At the DD-r2SCANH level, the neutral sodium self-interstitial (Na_{i}) in Cs2NaTlF6 (Fm-3m) (40-atom supercell) (remark: doubtful) shows a calculated maximum bandgap in the neighbourhood of the Fermi energy of 5.895 eV, a total spin magnetic moment of the cell of 1 Bohr magnetons and a largest local magnetic moment (spin contribution) of 0.135 Bohr magnetons. According to HSE06, Ca4PdO6 (R-3c) has a calculated maximum bandgap in the neighbourhood of the Fermi energy of 3.574 eV and a calculated energy separation between the highest filled and lowest empty states of 3.574 eV. According to HSE06, a neutral missing aluminum atom (v_{Al}) (next to 4 Sb) in Al5AsSb4 (I-4) (40-atom supercell) (remark: doubtful) has a calculated maximum bandgap in the neighbourhood of the Fermi energy of 1.008 eV, a total spin magnetic moment of the cell of 3 Bohr magnetons and a largest local magnetic moment (spin contribution) of 0.331 Bohr magnetons. According to r2SCAN+D3(BJ)-ATM, neutral antisite selenium on the sulfur sublattice (Se_{S}) in Hf5SSe9 (P3m1) (60-atom supercell) has a calculated maximum bandgap in the neighbourhood of the Fermi energy of 0.785 eV and a calculated energy separation between the highest filled and lowest empty states of 0.785 eV. At the HSEsol level, Zn substituting for Cd in MgCdSe2 (Pmc21) (1 in 8) shows a calculated maximum bandgap in the neighbourhood of the Fermi energy of 2.437 eV and a calculated energy separation between the highest filled and lowest empty states of 2.437 eV. According to HSE06, As substituting for Te (next to 1 Cd and 3 Zn) in MgCdZn2Te4 (R3m) (1 in 16) has a calculated maximum bandgap in the neighbourhood of the Fermi energy of 1.790 eV and a calculated energy separation between the highest filled and lowest empty states of 0.000 eV. According to HSE12, a neutral missing hydrogen atom (v_{H}) (1-fold site) in BaMg2FeH8 (P-3m1) (36-atom supercell) has a calculated maximum bandgap in the neighbourhood of the Fermi energy of 2.576 eV, a calculated energy separation between the highest filled and lowest empty states of 2.576 eV, a total spin magnetic moment of the cell of 1 Bohr magnetons and a largest local magnetic moment (spin contribution) of 0.687 Bohr magnetons. According to r2SCANh, a neutral S interstitial in La3CrAlS7 (P63) (24-atom cell) (remark: doubtful) has a calculated maximum bandgap in the neighbourhood of the Fermi energy of 1.390 eV. According to HSE06, a neutral interstitial lithium atom (Li_{i}) in Ge5Si (R32) (48-atom supercell) has a calculated maximum bandgap in the neighbourhood of the Fermi energy of 0.577 eV and a calculated energy separation between the highest filled and lowest empty states of 0.000 eV. At the HSE06 level, In4PAsSb2 (P-4m2) shows a calculated maximum bandgap in the neighbourhood of the Fermi energy of 0.257 eV and a calculated energy separation between the highest filled and lowest empty states of 0.257 eV. According to r2SCAN, tantalum substituting for tungsten (Ta_{W}) in tungsten(VI) oxide (P2_12_12_1) (1 out of 8) has a calculated maximum bandgap in the neighbourhood of the Fermi energy of 2.003 eV and a calculated energy separation between the highest filled and lowest empty states of 0.000 eV. Experimentally, undoped WO3 (P21/c) has a band gap of 2.7 eV (indirect). According to vdW-DF2, a neutral missing oxygen atom (v_{O}) in BaRhBiO6 (P312) (27-atom supercell) has a calculated maximum bandgap in the neighbourhood of the Fermi energy of 0.252 eV and a calculated energy separation between the highest filled and lowest empty states of 0.000 eV. At the r2SCAN+rVV10 level, antimony substituting for selenium (Sb_{Se}) (next to 1 Li and 3 Zn) in LiTlZnSe2 (P3m1) (1 out of 12) (remark: doubtful: the moment doesn't fit the electron count, so bands are partly filled on this k-mesh) shows a calculated maximum bandgap in the neighbourhood of the Fermi energy of 0.833 eV and a calculated energy separation between the highest filled and lowest empty states of 0.000 eV. According to HSE06, a neutral missing bromine atom (v_{Br}) in BaCaBiBr (R-3m) (32-atom supercell) has a calculated maximum bandgap in the neighbourhood of the Fermi energy of 1.913 eV and a calculated energy separation between the highest filled and lowest empty states of 0.000 eV. According to HSE06+D3(BJ), AsS (P212121) has a calculated maximum bandgap in the neighbourhood of the Fermi energy of 2.256 eV and a calculated energy separation between the highest filled and lowest empty states of 2.256 eV. When AsS (α-realgar, P21/c) is measured, the band gap is 2.4 eV. According to HSE06, fluorine substituting for oxygen (F_{O}) (site 4 of 5) in Li2UMo2O10 (P-1) (5% F-doped) has a calculated maximum bandgap in the neighbourhood of the Fermi energy of 2.591 eV, a calculated energy separation between the highest filled and lowest empty states of 1.842 eV, a total spin magnetic moment of the cell of 1 Bohr magnetons and a largest local magnetic moment (spin contribution) of 0.386 Bohr magnetons. At the HSE06 level, neutral antisite antimony on the arsenic sublattice (Sb_{As}) in Al6PAsSb4 (P1) (48-atom supercell) shows a calculated maximum bandgap in the neighbourhood of the Fermi energy of 1.504 eV and a calculated energy separation between the highest filled and lowest empty states of 1.504 eV. At the HSE06+D3(BJ) level, Te substituting for Br in BaH5O3Br (P4/nmm) (1 in 4) shows a calculated maximum bandgap in the neighbourhood of the Fermi energy of 3.399 eV, a calculated energy separation between the highest filled and lowest empty states of 0.952 eV, a total spin magnetic moment of the cell of 1 Bohr magnetons and a largest local magnetic moment (spin contribution) of 0.734 Bohr magnetons. At the HSE06 level, bismuth substituting for tellurium (Bi_{Te}) in SrAgTeF (P4/nmm) (1 out of 8) shows a calculated maximum bandgap in the neighbourhood of the Fermi energy of 1.260 eV, a calculated energy separation between the highest filled and lowest empty states of 0.000 eV and a largest local magnetic moment (spin contribution) of 0.285 Bohr magnetons. According to PBEsol, TlHfSe2Cl (P2_1/m) has a calculated maximum bandgap in the neighbourhood of the Fermi energy of 0.835 eV and a calculated energy separation between the highest filled and lowest empty states of 0.835 eV. According to HSE06, Sr2ZrTiO6 (C2/m) has a calculated maximum bandgap in the neighbourhood of the Fermi energy of 4.173 eV and a calculated energy separation between the highest filled and lowest empty states of 4.173 eV. At the HSE06 level, nickel substituting for titanium (Ni_{Ti}) (site 1 of 2) in BTO (C222_1) (1 out of 6) shows a calculated maximum bandgap in the neighbourhood of the Fermi energy of 2.255 eV and a calculated energy separation between the highest filled and lowest empty states of 2.255 eV. As measured, undoped BaTiO3 (tetragonal perovskite) has a band gap of 3.2 eV (approximate value). At the HSE06 level, zinc substituting for copper (Zn_{Cu}) in CuHg2InS4 (Pmn2_1) (1 out of 4) shows a calculated maximum bandgap in the neighbourhood of the Fermi energy of 0.679 eV and a calculated energy separation between the highest filled and lowest empty states of 0.000 eV. At the HSE06 level, a neutral missing titanium atom (v_{Ti}) in Ba3Ti2SnO9 (Cmm2) (30-atom supercell) shows a calculated maximum bandgap in the neighbourhood of the Fermi energy of 2.376 eV, a calculated energy separation between the highest filled and lowest empty states of 1.204 eV, a total spin magnetic moment of the cell of 4 Bohr magnetons and a largest local magnetic moment (spin contribution) of 0.763 Bohr magnetons.